Within DFT-r2SCAN, monoclinic ordered Ga0.125Al0.875N in Cm, #8 is found to have a share of the equilibrium shape on its main form of face of 25 %.

CdZn2Se3 in Cc was studied in r²SCAN+rVV10, where its share of the equilibrium shape on its main form of face equals 33 % and its sphericity of the equilibrium shape equals 0.90.

Within DFT-r2SCAN, trigonal GaFe3Si2 in P-3m1, #164 (remark: 99% if the elements aren't told apart) is found to have a share of the equilibrium shape on its main form of face of 50 %.

Within DFT-r2SCAN, FeCo4Ga in C2/m (remark: 74% if the elements aren't told apart) is found to have a share of the equilibrium shape on its main form of face of 29 %.

Within r²SCAN+rVV10, Cu3AsSe4 in I-42m (remark: 72% if the elements aren't told apart) is found to have a share of the equilibrium shape on its main form of face of 57 %.

trigonal Cu2Ni7 in P-31m, #162 was studied in DFT-r2SCAN (remark: 64% if the elements aren't told apart), where its share of the equilibrium shape on its main form of face equals 45 %.

orthorhombic FeCoLa2Sr2O8 in Amm2, #38 was studied in DFT-r2SCAN, where its share of the equilibrium shape on its main form of face equals 33 %.

orthorhombic Pd2Gd3 in Pbam, #55 was studied in DFT-r2SCAN (remark: 23% if the elements aren't told apart), where its share of the equilibrium shape on its main form of face equals 17.1 %.

Within r²SCAN+rVV10, monoclinic SnIn6Mg2 in C2/m, #12 (remark: 53% if the elements aren't told apart) is found to have a share of the equilibrium shape on its main form of face of 27 %.

Ti3Co4Ga in R-3m was studied in DFT-r2SCAN (remark: 65% if the elements aren't told apart), where its share of the equilibrium shape on its main form of face equals 34 %.

Within r²SCAN+rVV10, Mn3CoSi4 in R3 (remark: 51% if the elements aren't told apart) is found to have a share of the equilibrium shape on its main form of face of 26 %.

tetragonal Fe6VGe in P4/mmm, #123 was studied in DFT-r2SCAN (remark: 40% if the elements aren't told apart), where its share of the equilibrium shape on its main form of face equals 21 %.

Within DFT-r2SCAN, triclinic Pt6Ni5 in P1, #1 (remark: 74% if the elements aren't told apart) is found to have a share of the equilibrium shape on its main form of face of 19 %.

Within DFT-r2SCAN, orthorhombic Sc3BiTe2 in Immm, #71 (remark: 100% if the elements aren't told apart) is found to have a share of the equilibrium shape on its main form of face of 67 %.

Within r²SCAN+rVV10, monoclinic Ti7Zr5O24 in Pc, #7 is found to have a share of the equilibrium shape on its main form of face of 24 % and a sphericity of the equilibrium shape of 0.93.

Within DFT-r2SCAN, Ta5Mo2 in I4/mmm (remark: 60% if the elements aren't told apart) is found to have a share of the equilibrium shape on its main form of face of 37.8 %.

Within DFT-r2SCAN, triclinic Zn2Fe3 in P-1, #2 (remark: 41% if the elements aren't told apart) is found to have a share of the equilibrium shape on its main form of face of 11 %.

Within DFT-r2SCAN, orthorhombic PtMo5Ta6 in Immm, #71 (remark: 60% if the elements aren't told apart) is found to have a share of the equilibrium shape on its main form of face of 32.4 %.

Within DFT-PBEsol, tetragonal NiFe8 in I4/mmm, #139 (remark: 54% if the elements aren't told apart) is found to have a share of the equilibrium shape on its main form of face of 31 %.

Within DFT-r2SCAN, monoclinic Ti5MgN6 in C2/m, #12 (remark: 100% if the elements aren't told apart) is found to have a share of the equilibrium shape on its main form of face of 67 %.

trigonal Co5Fe in P-3m1, #164 was studied in DFT-r2SCAN (remark: 62% if the elements aren't told apart), where its share of the equilibrium shape on its main form of face equals 32 %.

Within DFT-r2SCAN, monoclinic CuPt3Pd6 in P2_1/m, #11 (remark: 71% if the elements aren't told apart) is found to have a share of the equilibrium shape on its main form of face of 36 %.

Within DFT-r2SCAN, monoclinic Rh4Mo3 in P2_1/m, #11 (remark: 35% if the elements aren't told apart) is found to have a share of the equilibrium shape on its main form of face of 16.4 %.

TiCu3Al in Cmcm was studied in DFT-r2SCAN (remark: 39% if the elements aren't told apart), where its share of the equilibrium shape on its main form of face equals 23 %.